Formula; Space group; Functional; Result
V6Mn5Ir; No. 71; DFT (r2SCAN); bulk modulus 113 GPa
LaZn2Ge2; No. 139; DFT (r2SCAN); "electrons per atom (filled shells, Ge 4s) 1.5; band centre from the Fermi level (filled shells, Ge 4s) -8.89 eV; electrons per atom (filled shells, Ge 4p) 3.4; band centre from the Fermi level (filled shells, Ge 4p) -3.24 eV"
C16H18OS; No. 2; r²SCAN+rVV10; "electrons per atom (filled shells, C 2p) 2.9; band centre from the valence band top (filled shells, C 2p) -4.62 eV; electrons per atom (filled shells, H 1s) 0.7; band centre from the valence band top (filled shells, H 1s) -5.52 eV; electrons per atom (filled shells, O 2p) 4.8; band centre from the valence band top (filled shells, O 2p) -2.73 eV"
Cs2NaSmCl6; No. 225; r²SCAN+rVV10; highest NQR line (Cl) 2.38 MHz
NaGa3Te5; No. 155; r²SCAN+rVV10; "energy above hull 0.0 meV/atom; cohesive energy 3.09 eV/atom; density 5.25 g/cm³; formation energy with spin-orbit coupling -0.554 eV/atom"
SrSnVF6; P-31c; r²SCAN+U; formation energy -3.10 eV per atom
T1-phase NaNbO3; Cmcm; DFT (r2SCAN); "nearest neighbours (Nb–O) 1.98 Å; nearest neighbours (Na–O) 2.37 Å"
Ca2Au7In; P-4m2; DFT (r2SCAN); "interband ε2 (0.5 eV) 125; interband ε2 (0.75 eV) 54; interband ε2 (1 eV) 30; interband ε2 (1.25 eV) 22; interband ε2 (1.5 eV) 15; interband ε2 (2 eV) 9.5"
LaY5Rh6; No. 71; DFT (r2SCAN); "states at the Fermi level per eV per atom of its element (La 5d) 0.34; states at the Fermi level per eV per atom of its element (La 4f) 0.035; states at the Fermi level per eV per atom of its element (Y 4d) 0.33; states at the Fermi level per eV per atom of its element (Rh 4d) 0.51"
PbCuMn2Cl8; No. 65; r²SCAN+U+rVV10; "hole mass (along b) 0.48 m_e; hole mass (along c) 7.5 m_e; hole mass (along a) 12 m_e"
La4MgZn2Al; No. 166; DFT (r2SCAN); "reflectance (450 nm) 57 %; reflectance (550 nm) 63 %; reflectance (633 nm) 59 %; reflectance (650 nm) 59 %"
Li2SrSnBr6; No. 15; r²SCAN+rVV10; "field gradient Vzz (Li) 0.04 ×10²¹ V/m²; field gradient's asymmetry (Li) 0.70; quadrupole coupling size (Li) 0.039 MHz; highest NQR line (Li) 0.021 MHz; field gradient Vzz (Sr) 1.66 ×10²¹ V/m²; field gradient's asymmetry (Sr) 0.52"
CaPuBr6; No. 148; r²SCAN+rVV10 shifted to the HSE06 gap; "calculated onset above band gap 0.05 eV; onset of direct absorption at 10 per μm 2.64 eV; direct absorption at 589 nm 2.1 per μm; efficiency of an ideal solar cell 0.5 μm thick by direct absorption 20.2 %"
CuGaZrS3; No. 63; DFT (r2SCAN); volume 19.9 Å³ per atom
Mn8O21; No. 2; r²SCAN+U; "hole mass (at 19° from [1−11]) 1.8 m_e; hole mass (at 24° from [11−1]) 4.0 m_e"
Ca2AuZn; Amm2; DFT (r2SCAN); resistivity times mean free path along worst axis 22.9 ×10⁻¹⁶ Ω m²